Simulation summary

r2SCAN+rVV10 predicts that P4/mmm FePt(100) on P42/mnm SnO2(100) (remark: this method failed a lab check: work of separation) has a work of separation of 2.05 J/m². dielectric-dependent PBE0 gives amorphous Ta2O5 on 4H-SiC (remark: a learned potential made the glass) a computed insulator gap of 5.68 eV. r2SCAN+rVV10 with HSE06 band edges gives trigonal Nd2O2S(0001) deposited on cubic BaSnO3(100) (remark: 4f levels left out) a valence offset (film less substrate) of 1.46 eV and a conduction offset (film less substrate) of 2.76 eV. r2SCAN+rVV10 gives Mg(0001)/BeO(10−10) (wurtzite type) a spacing of 2.62 Å. r2SCAN+rVV10 with HSE06 band edges predicts that P63/mmc Re(10-10) on C2/c ZnSiO3(100) (remark: this method failed a lab check: a barrier's change between two metals on one substrate) has an electron barrier of 1.91 eV and a hole barrier of 3.64 eV. r2SCAN+rVV10 predicts that Pca21 HfO2(210) on R-3m B6O(01-12) has a work of separation of 2.70 J/m², a shortest distance across of 1.47 Å and an interface dipole of -2.06 eV. HSE06 with spin-orbit coupling where it matters, over all directions predicts that orthorhombic SrCa2O3 [Immm] has an electron effective mass of 0.54 m_e. r2SCAN+rVV10 with HSE06 band edges predicts that Fm-3m Mg2Sn(110) on I-42d CuInS2(110) has a valence offset (film less substrate) of 0.956 eV and a conduction offset (film less substrate) of -0.191 eV. r2SCAN with hybrid band edges predicts that an a-Si0.8B0.2O1.38N0.35/GaN gate stack (remark: a learned potential made the glass) has a hole barrier of 1.18 eV. r2SCAN+rVV10 with HSE06 band edges predicts that cubic LuNiSb(110) deposited on tetragonal Ga2AsP(112) [zincblende (110)] has a valence offset (film less substrate) of 0.690 eV and a conduction offset (film less substrate) of -0.726 eV. r2SCAN+rVV10 with HSE06 band edges predicts that P3121 Te(10-10) on F-43m GaN(100) has a valence offset (film less substrate) of 1.80 eV and a conduction offset (film less substrate) of -0.789 eV. HSE06+SOC gives Zn0.375Cd0.625Se/Zn0.1875Cd0.3125Mg0.5Se on InP(001) an electron barrier from the first layer into the second of 0.496 eV, a hole barrier from the first layer into the second of 0.393 eV, a computed first layer's gap of 1.62 eV and a computed second layer's gap of 2.51 eV. r2SCAN+rVV10 with HSE06 band edges predicts that half-Heusler HoNiSb(110) deposited on tetragonal Ba4Sb2O(001) (remark: 4f levels left out) has a valence offset (film less substrate) of 0.491 eV and a conduction offset (film less substrate) of -0.0514 eV. r2SCAN+rVV10 with HSE06 band edges gives orthorhombic Sb2Se3(100) deposited on tetragonal BiOCl(001) a valence offset (film less substrate) of 2.70 eV and a conduction offset (film less substrate) of 0.682 eV. r2SCAN+rVV10 predicts that Fd-3m ScNi2(110) on Pnma LaYO3(100) (remark: this method failed a lab check: work of separation) has a work of separation of 2.07 J/m². r2SCAN+rVV10 predicts that cubic BaSnO3(100) with a rhombohedral RbLuS2(0001) overlayer, lattice match 2 has a work of separation of 0.607 J/m², a shortest distance across of 2.90 Å and an interface dipole of -2.69 eV. HSE gives 2H-zinc(II) selenide a complexity factor of the holes in HSE06 of 0.9, a hole mass in HSE06, in the lightest direction of 0.69 mₑ, a hole mass in HSE06, in the heaviest direction of 1.13 mₑ, a least vertical distance from the holes' band to the next, near its edge, in HSE06 of 0.04 eV, an assured complexity factor of the holes in HSE06 of 0.9 and an assured density-of-states mass of the holes in HSE06 of 0.72 mₑ. r2SCAN+rVV10 with HSE06 band edges gives rhombohedral CaCO3(10-14) deposited on trigonal SiO2(10-10) a valence offset (film less substrate) of 0.793 eV and a conduction offset (film less substrate) of 0.0616 eV. r2SCAN+rVV10 predicts that rhombohedral RbNdS2(10-14) with an antiperovskite Ti3AlN(110) overlayer has a shortest distance across of 2.41 Å and an interface dipole of 0.609 eV. r2SCAN+rVV10 predicts that Al(111)/Al2O3(01−12) (corundum structure) has a spacing of 2.00 Å. r2SCAN+rVV10 with HSE06 band edges predicts that α-Cr2O3(0001) deposited on cubic CdS(111)B, lattice match 2 has a valence offset (film less substrate) of -0.254 eV and a conduction offset (film less substrate) of 2.18 eV. r2SCAN+rVV10 gives Pt(111)/YOF(0001) (rhombohedral oxyfluoride type) (remark: this method failed a lab check: a work of adhesion's change between two substrates) a work of separation of 0.540 J/m², a work of adhesion (at most twice the metal's surface energy) of 0.538 J/m² and a contact angle of 138 degrees. r2SCAN+rVV10 predicts that P63/mmc Ru(10-10) on P4/mmm Sr2Nb5O9(001) has a work of separation of 2.66 J/m², a shortest distance across of 2.21 Å and a contact potential of 1.87 eV. r2SCAN+rVV10 with HSE06 band edges predicts that tetragonal CaHCl(001) deposited on α-Bi2Ti4O11(100) has a valence offset (film less substrate) of 0.512 eV and a conduction offset (film less substrate) of 1.88 eV.